{"compound": "adsorbate-free 2×1-reconstructed Si(001) surface in a 4-dimer simulation cell", "system": "reaction SiH3CH3(g) → SiH2CH3* + H* (dissociative adsorption) at the two atoms of one dimer (bare Si and bare Si), slab model with a 1.18 nm² lateral cell", "method": "r2SCAN+rVV10", "remark": "not checked against measurements", "pre-reaction adsorption energy, negative when bound [eV]": -0.61, "energy of reaction, from isolated reactants to product [eV]": -2.35}
{"compound": "Al-substituted m-phase Hf0.5Zr0.5O2 (P21/c) with an Al cation fraction of 6.25% and a compensating O-vacancy fraction of 1.56%", "system": "epitaxial constraint: polar phase (111), biaxial strain +2%, orientation of lowest energy for this phase, 1 SQS, Hf15Zr15Al2O63", "method": "PBEsol", "remark": "not checked against measurements", "min(apc, bpc, cpc) [angstrom]": 4.940, "intermediate edge length of the pseudocubic cell [angstrom]": 5.103, "longest pseudocubic lattice parameter [angstrom]": 5.277}
{"compound": "gaseous Se2", "system": "name: diselenium", "method": "binary-encounter-Bethe (BEB) theory on Hartree-Fock orbitals with an ωB97M-V threshold", "remark": "not checked against measurements", "electron-impact TICS at 70 eV [Å²]": 8.45, "electron-impact TICS at 100 eV [Å²]": 7.70, "electron-impact TICS at 200 eV [Å²]": 5.58, "electron-impact TICS at 500 eV [Å²]": 3.05, "electron-impact TICS at 1000 eV [Å²]": 1.79}
{"compound": "bare W(110) as against amorphous SiO2 with 4.1 × 10¹⁴ OH/cm²", "system": "initial uptake of HfCl4 after the inhibitor (dimethylamino)trimethylsilane (100 Pa; a layer with a one-molecule gap in each cell wherever it stays), precursor pressure of 10 Pa", "method": "transition-state theory on optB88-vdW//r2SCAN+rVV10 (no better than guessing on published processes)", "remark": "r2SCAN+rVV10 missed its lab check on sticking probabilities; first steps on ideal surfaces, not a film's selectivity; one patch of a glass that a learned potential made; the slab has a lower form; this approach missed its lab check on selectivity; uptake on SiO2 may be too high; uptake on W(110) may be too high", "base-10 logarithm of the uptake rate on W(110) relative to SiO2 at 150 °C": 0.4, "base-10 logarithm of the uptake rate on W(110) relative to SiO2 at 250 °C": 1.0}
{"compound": "amorphous Si3N4 with 4.3 NH2 and 4.3 NH per nm²", "system": "reaction RuO4 → RuO4* (in which the surface's Si-N bond parts) at a full inhibitor layer of butanoic acid (bound by nPrCOOH + NH2* → C4H7O2* + NH3; 4.3 per nm²), less one molecule per cell,, 1.16 nm² cell", "method": "rev-vdW-DF2//r2SCAN+rVV10", "remark": "not checked against measurements; from a constrained structure, not a true saddle; its edge-sharing tetrahedra may be unusually reactive; one patch of a glass that a learned potential made; other bonds change too; the slab has a lower form", "transition-state energy referenced to the reactants at infinite separation [eV]": 4.18, "activation barrier from the adsorbed state [eV]": 4.57, "TS energy on the inhibited surface relative to that on the uninhibited surface, each at its best site [eV]": 3.85}
{"compound": "B in place of Al paired with O in place of N at the 180° domain wall on (10-10) in wurtzite AlN", "system": "the zigzag inversion boundary IDB*, charge +1, defect at (0.333, 0.667, 0) and (-0.333, 0.333, 0) of the non-polar parent's cell, one defect per 93 Å² of wall, wall moving held flat", "method": "LDA on r2SCAN+rVV10 geometries", "remark": "not checked against measurements", "barrier to domain-wall motion in the defect-free reference, same wall area [eV]": 2.976}
{"compound": "In", "space_group": "I4/mmm", "system": "slip by 1/2[11-1] on (011)", "method": "LDA on r2SCAN geometries", "remark": "not checked against measurements", "unstable stacking-fault energy, also relaxed sideways [mJ/m²]": 82.8}
{"compound": "gaseous GaCl2(NMe3)", "system": "name: dichloro(trimethylamine)gallium", "method": "ωB97M-V//ωB97X-D3(BJ)", "weight of Ga-centered 4s orbitals in the vertical-ionization hole orbital [%]": 35, "weight of Cl-centered 3p orbitals in the vertical-ionization hole orbital [%]": 25, "weight of Ga-centered 4p orbitals in the vertical-ionization hole orbital [%]": 24, "weight of N-centered 2p orbitals in the vertical-ionization hole orbital [%]": 5, "proportion of the orbital vacated on vertical ionisation lying outside the occupied shells of the free atoms [%]": 7, "r_rms (ionized orbital, vertical ionization) [angstrom]": 1.9}
{"compound": "gaseous AlH3", "method": "rev-vdW-DF2//r2SCAN+rVV10", "remark": "only r2SCAN+rVV10 has a lab check's verdict", "E_dim per dimer (negative = bound) [eV]": -1.59}
{"compound": "gaseous TaCl2(NMe2)⁻", "system": "doublet, anion of: dichloro(dimethylamido)tantalum", "method": "ωB97M-V//ωB97X-D3(BJ)", "remark": "a ground state's spin is unsure", "electronic energy of the S = 3/2 state relative to the S = 1/2 state [eV]": 0.12}
{"compound": "Mo2N", "space_group": "I41/amd", "method": "r2SCAN", "remark": "not checked against measurements; the lattice has imaginary phonons at 295 K in one or more functionals", "Sharvin conductance per unit area through the (001) plane [×10¹⁵ S/m²]": 0.854, "Sharvin conductance per unit area through the (100) plane [×10¹⁵ S/m²]": 0.932, "Sharvin conductance per unit area through the (110) plane [×10¹⁵ S/m²]": 0.925, "Sharvin conductance per unit area through the (101) plane [×10¹⁵ S/m²]": 0.924, "Sharvin conductance per unit area through the (111) plane [×10¹⁵ S/m²]": 0.928, "mean ballistic G/A, averaged over all planes [×10¹⁵ S/m²]": 0.918}
{"compound": "clean amorphous InGaZnO4", "system": "Zr atom (in C9H17N2Zr; bonded to 2 N and 5 C, and to O of the surface) of reacted ZrCp(NMe2)3 (split into C9H17N2Zr (on O and Zn) and C2H6N (on Ga)), at a coverage of 0.86/nm²", "method": "PBEsol ΔSCF on r2SCAN+rVV10 geometries", "remark": "its lab check passed, but had no case like this; one small patch, and a learned potential made the glass; its calibration, in a metal, may not carry over; other products may be lower; less sure, as electrons probably drifted into a level that the hole pulls down; less sure for a transition metal in a compound", "Zr 3d5/2 core-level binding energy (CLBE, from the surface's pre-adsorption vacuum level, aligned to one measured peak) [eV]": 187.10}
{"compound": "Ni", "space_group": "Fm-3m", "system": "cadmium impurity atom on the (111) facet, Cd substituting for a surface-layer Ni atom at the foot of the close-packed B-type step (triangular microfacet) on unreconstructed vicinal (332), terrace width 11.3 Å, one Cd per 7.3 Å of step", "method": "RPBE on rescaled PBEsol geometries", "magnetic moment on the Cd atom [μ_B]": 0.0}
{"compound": "Ir(111)/Pca2_1-Hf0.5Zr0.5O2(111)/Ir(111) junction in short circuit", "system": "8 cation planes thick, ordered alloy, fcc Ir strained to fit the film, abrupt single-domain model, polarization counted from cubic fluorite, at the interface that the polarization points away from", "method": "r2SCAN+rVV10", "remark": "not checked against measurements", "areal density of O(film)–Ir(electrode) contacts [per nm²]": 8.8, "shortest O(film)–Ir(electrode) distance [angstrom]": 1.98, "average O–Ir contact length (O in the film, Ir in the electrode) [angstrom]": 2.14, "areal density of Hf(film)–Ir(electrode) contacts [per nm²]": 15.5, "shortest Hf(film)–Ir(electrode) distance [angstrom]": 2.99, "average Hf–Ir contact length (Hf in the film, Ir in the electrode) [angstrom]": 3.45}
{"compound": "gas-phase ligand substitution of HfI4 with SiH3N(CH3)2, giving Hf(N(CH3)2)I3 and releasing SiH3I", "method": "ωB97X-D3(BJ)", "ΔSr(T = 298 K, P = 1 bar) [J/(mol K)]": 9.1, "change in zero-point energy on reaction [kJ mol⁻¹]": -1.8}
{"compound": "wurtzite GaN with 50% Sc on the cation sublattice", "system": "cell and ions relaxed to zero stress, single Ga24Sc24N48 SQS cell", "method": "PBEsol", "remark": "not checked against measurements", "ε11^S (static, ⊥ c)": 11.73, "static dielectric constant along c at fixed strain": 16.47}
{"compound": "TiO2 (rutile phase, 8-f.u. supercell, 2 Ti replaced with Te)", "system": "one quasirandom arrangement, vanishing stress tensor, sp. gr. Cm, ideal rutile crystal axes labeled so that a ≤ b", "method": "PBEsol on r2SCAN+rVV10 geometries", "remark": "not checked against measurements", "mean Born dynamical charge of titanium in the a direction [e]": 5.93, "average Born effective charge of Ti along the b axis [e]": 5.93, "⟨Z*cc⟩ of Ti [e]": 7.20, "mean Born dynamical charge of tellurium in the a direction [e]": 5.85, "average Born effective charge of Te along the b axis [e]": 5.85, "⟨Z*cc⟩ of Te [e]": 6.90}
{"compound": "LiNbO3-type LiO3Ta", "system": "point defect H_i", "method": "r2SCAN with HSE06 band edges", "remark": "a lower state may be missing", "highest thermodynamically stable charge state [e]": 1, "lower limit of the stable charge states [e]": -1}
{"compound": "gas-phase dissociative electron attachment e⁻ + MoCpMe → MoCp + CH3⁻", "method": "r2SCAN-D4//ωB97X-D3(BJ)", "remark": "not checked against measurements", "thermodynamic energy threshold E_thr at 0 K [eV]": 2.95}
{"compound": "CoNb4Si", "space_group": "P4/mcc", "system": "DFT-r2SCAN optimised crystal structure", "method": "r2SCAN + Boltzmann transport with a constant mean free path", "remark": "not checked against measurements", "transverse Lorentz-force magnetoresistance Δρ/ρ (mean over three axes, B × MFP = 100 T nm) [%]": 3.0, "transverse Lorentz-force magnetoresistance Δρ/ρ (mean over three axes, B × MFP = 1000 T nm) [%]": 72, "three-axis-averaged longitudinal orbital magnetoresistance at Bλ = 100 T·nm [%]": 1.4, "three-axis-averaged longitudinal orbital magnetoresistance at Bλ = 1000 T·nm [%]": 25}
{"compound": "Si dangling bond bonded to two C atoms and one N atom near the interface between nitrided SiO2 and 4H-SiC(11-20)", "system": "0.6 Å into the 4H-SiC from interface 1, total charge 0, reaction: Si• + H2O → Si-OH + H", "method": "RPBE + transition-state theory with a kT/h prefactor", "remark": "one path at one site in one model; an end point may not be fully relaxed; more than one step, with one saddle converged; the path dips below its end; not checked against measurements", "decadic logarithm of the ZPVE-corrected rate constant of the reverse reaction in s⁻¹ at 125 °C": 3.5, "decadic logarithm of the ZPVE-corrected rate constant of the reverse reaction in s⁻¹ at 400 °C": 7.6}
{"compound": "monoclinic HfO2", "system": "In_Hf–V_O pair, net charge -1, at the O lattice position having 3 Hf atoms 2.04 to 2.14 Å away", "method": "r2SCAN", "QTAIM charge of a single O atom 2.4 Å away from the defect centre [e]": -1.27, "QTAIM charge of a single O atom 2.5 Å away from the defect centre [e]": -1.28, "QTAIM charge of a single Hf atom 2.5 Å away from the defect centre [e]": 2.53, "QTAIM charge of a single O atom 2.6 Å away from the defect centre [e]": -1.33, "QTAIM charge of a single Hf atom 2.6 Å away from the defect centre [e]": 2.52, "QTAIM charge of a single O atom 2.7 Å away from the defect centre [e]": -1.33}
{"compound": "IPdTe", "space_group": "P42/mmc", "system": "DFT-r2SCAN optimised crystal structure", "method": "r2SCAN", "remark": "without dispersion, so weakly bound layers or chains may lie too far apart", "a-axis ρ₀λ figure of merit in the constant-mean-free-path approximation [×10⁻¹⁶ Ω m²]": 198, "(ρ₀λ)_c, constant mean free path [×10⁻¹⁶ Ω m²]": 10.2, "product of bulk resistivity and electron mean free path ρ0λ (constant λ, conductivity averaged over directions) [×10⁻¹⁶ Ω m²]": 27.6}
{"compound": "H2SO4-mediated Si–O bond hydrolysis in SiF3–OSi(OH)3 (SiO2 cluster model) in water", "system": "reactants plus 3 explicit H2O, preformed etchant complex conc. 1 M, associative mechanism", "method": "LC-ωPBE-D3(BJ)/SMD//B3LYP-D4", "remark": "this method missed its lab check", "ΔG of the product complex vs. separated reactants (25 °C) [kJ mol⁻¹]": 37.6}
{"compound": "gas-phase dissociative electron attachment e⁻ + Mg(NH2)(OtBu) → Mg(NH2)⁻ + OtBu", "method": "r2SCAN-D4//ωB97X-D3(BJ)", "remark": "not checked against measurements", "thermodynamic energy threshold E_thr at 0 K [eV]": 3.01}
{"compound": "amorphous TiO2 with 4.1 OH per nm²", "system": "reaction C4H12NOSi* + H* → C4H13NOSi at a full inhibitor layer of bis(dimethylamino)dimethylsilane (bound by SiMe2(NMe2)2 + H* → SiC4H12N* + C2H7N; 2.0 per nm²), 1.46 nm² cell", "method": "r2SCAN+rVV10", "remark": "this method missed its lab check on layers' densities and losses; a higher saddle may lie on the way; one patch of a glass that a learned potential made", "activation barrier [eV]": 0.88}
{"compound": "methylated silica glass (SiCOH) with three Si atoms per methyl group (simulation cell Si30C10O55H30)", "system": "one NO molecule, at rest in the deepest energy well of a single cell, centered 2.65 Å from the closest atom of the undisturbed matrix, with a closest contact of 2.68 Å between O and H", "method": "r2SCAN+rVV10", "remark": "the glass is a bond-switching model; the search can miss sites where the gas takes an electron or reacts", "net charge of the molecule from Bader analysis [e]": -0.02, "ratio of the molecule's spin magnetic moment to its gas-phase value": 0.97, "guest molecule bond length [angstrom]": 1.165, "greatest distance moved by any atom of the glass [angstrom]": 0.08, "glass strain energy [eV]": 0.01}
{"compound": "gaseous Rh(acac)2⁺", "system": "singlet, cation of: bis(acetylacetonato)rhodium", "method": "ωB97X-D3(BJ)", "remark": "a ground state's spin is unsure", "shortest distance from the central rhodium atom to a ligand oxygen atom [angstrom]": 1.895, "longest Rh–O distance from the central atom to a ligand [angstrom]": 1.968, "smallest O–Rh–O bond angle [deg]": 90, "θ_max(O–Rh–O) [deg]": 171}
{"compound": "a-InGaZnO (In:Ga:Zn = 2:1:1)", "system": "Ga atom (with a share of the trapped electrons; neighbours O at 1.88, 1.92 and 1.99 Å; nearest metal Zn at 2.55 Å; 1.58 Å from the defect) at an O vacancy holding one H (charge -1; as H on metal; the missing O was bonded to 1 Ga and 2 Zn; nearest metals Zn at 1.6 Å, Ga at 1.6 Å, Zn at 2.2 Å, Zn at 2.6 Å and In at 3.3 Å)", "method": "HSE06 on r2SCAN geometries", "remark": "such values missed their lab check; a learned potential made the glass; the structure isn't a minimum in HSE06; it may ionize in a larger cell; metals trap two of the electrons, and in HSE06 such forms are almost never as stable as charge +1", "C_Q(⁷¹Ga) [MHz]": -21.0, "EFG asymmetry parameter η": 0.77}
{"compound": "the gas-phase protolysis TiF4 + HN(CH3)2 → Ti(N(CH3)2)F3 + HF", "method": "ωB97M-V//ωB97X-D3(BJ)", "remark": "this method missed its lab check on transition metals' reaction enthalpies", "298 K reaction enthalpy [kJ mol⁻¹]": 71.6, "ΔGr at 1 bar and 100 °C [kJ mol⁻¹]": 72.8, "ΔGr at 1 bar and 200 °C [kJ mol⁻¹]": 73.3, "ΔGr at 1 bar and 300 °C [kJ mol⁻¹]": 73.7, "ΔGr at 1 bar and 400 °C [kJ mol⁻¹]": 74.0}
{"compound": "[Cu(SO4)2]³⁻(aq)", "system": "linear, singlet, ligand bound by 2 sulfuryl O; ligand, in any protonation state: sulfate", "method": "B3LYP-D4/C-PCM with 12 explicit outer waters", "mean bond length from Cu to the ligand's sulfuryl O [Å]": 1.893, "total number of HBs donated to the outer solvating waters": 0.00, "no. of H-bonds accepted from outer H₂O": 13}
{"compound": "CTa", "space_group": "Fm-3m", "system": "N randomly substituted for C, defect-to-lattice-site ratio 2.9:100, corresponding to 6% of the carbon positions", "method": "PBEsol", "minimum interatomic distance r_min for N-N pairs [angstrom]": 3.11, "d_min(N–C) [angstrom]": 3.11, "d_min(N–Ta) [angstrom]": 2.21, "minimum interatomic distance r_min for C-C pairs [angstrom]": 3.11, "d_min(C–Ta) [angstrom]": 2.15, "minimum interatomic distance r_min for Ta-Ta pairs [angstrom]": 3.05}